- NiAgAl2 in R3m, #160, ε_biax = +1.5% in the (0001) plane: GGA-PBE N(E) within ~0.2 eV of E_F 0.521 states/eV per atom, Fermi-surface average of v_F 5.273 10⁵ m/s, direction-averaged in-plane stress σ_ip (positive for tension) 2.460 GPa
- MoReTe4, sheet: LDA N(E) within ~0.2 eV of E_F 0.352 states/eV per atom
- A15 Nb3Os in Pm-3n: GGA-PBE N(E) within ~0.2 eV of E_F 0.670 states/eV per atom
- bismuth-IV, ε_biax = +0.5% in the (100) plane: GGA-PBEsol N(E) within ~0.2 eV of E_F 0.559 states/eV per atom, direction-averaged in-plane stress σ_ip (positive for tension) 0.362 GPa
- PbGe in F-43m, #216: r2SCAN+rVV10 N(E) within ~0.2 eV of E_F 0.138 states/eV per atom
- TaTiRu2 in P4/mmm, #123: rSCAN (remark: doubtful) N(E) within ~0.2 eV of E_F 0.813 states/eV per atom
- VNbSe4 in Cmmm, #65: GGA-PBEsol N(E) within ~0.2 eV of E_F 0.725 states/eV per atom, spin polarization near the Fermi level 16.69 %, largest local spin magnetic moment μ_spin 0.469 μ_B
- NbSiC2 in P3m1, #156, +2% biaxial strain parallel to (0001), zero out-of-plane strain: GGA-PBEsol N(E) within ~0.2 eV of E_F 0.344 states/eV per atom, strain energy per atom 12.51 meV/atom, direction-averaged in-plane stress σ_ip (positive for tension) 8.412 GPa